Computed values

compound	symmetry	system	functional	remark	work function [eV]	experimental value
NbWTe₃S	-	atomically thin sheet	DFT (PBEsol)	doubtful	4.79	-
rhodium germanide (RhGe)	P6$_3$mc	(11$\bar{2}$0) face, film thickness 7.4 Å	DFT (PBE)	-	4.33	-
ordered Mg$_{0.5}$Zn$_{0.5}$O(100) slab	Cmmm	film thickness 15.7 Å	DFT (PBE)	-	5.89	-
WC-type niobium nitride(11$\bar{2}$0) slab	P$\bar{6}$m2	film thickness 8.9 Å	DFT (PBE)	-	4.06	NbN (phase not stated): work function 3.92 eV
Heusler Co2MnSi	Fm-3m	(110) surface, 3.9 Å film	DFT (r2SCAN)	doubtful	4.57	-
NiCu(11$\bar{2}$0) slab	P$\bar{6}$m2	film thickness 6.2 Å	DFT (PBEsol)	-	4.65	-
TiPdSi$_2$(010) slab	Pmc2$_1$	film thickness 9.5 Å	DFT (r2SCAN)	-	4.70	-
anti-CdI2-type tantalum hemicarbide(10$\bar{1}$0) slab	-	film thickness 8.0 Å	DFT (PBEsol)	-	3.76	-
rhombohedral antimony(0001) slab	-	film thickness 11.1 Å	DFT (PBE)	-	4.35	Sb (R-3m): work function 4.7 eV
MgCuAl$_2$	-	(001)-cut slab, thickness ≈ 11 Å, Tl substituted for the outermost Al	r2SCAN+D4	-	4.17	-
cupric oxide (CuO)	P4$_2$/mmc	(101) face, film thickness 10.2 Å	DFT (PBE)	-	5.41	CuO (C2/c): work function 5.34 eV (photoelectric threshold of semiconductor, surface possibly not fully clean)
rock-salt silicon carbide(001) slab	-	film thickness 16.2 Å	DFT (LDA)	-	4.79	SiC (phase not stated): work function 4.4 eV
WMoGe$_2$Si$_2$	-	(100)-cut slab, ~8 Å thick, indexed on the ordered crystal's axes, outermost Ge replaced by V	DFT (LDA)	-	3.85	-
NaMoO2	R-3m	(11-20) surface, 4.2 Å film	RPBE	-	1.86	-
TiNiSi$_2$(100) slab	Pmn2$_1$	film thickness 7.6 Å	DFT (PBEsol)	-	4.35	-
face-centered cubic aluminum(311) slab	-	film thickness 6.1 Å	WC	-	4.22	Al (Fm-3m): work function 4.25 eV